Calculated properties

crystal	symmetry	method	remark	result
FeCoNi6	Cmcm	HISS	doubtful: it includes the strain energy of another functional's geometry	ΔE$_{mix}$ vs. I4/mmm CoNi$_{3}$ and I4/mmm FeNi$_{3}$ -21.63 meV per atom
Rb$_{2}$VCl$_{3}$F	Immm	BEEF-vdW	not the ground state	computed energy band gap 0.4 eV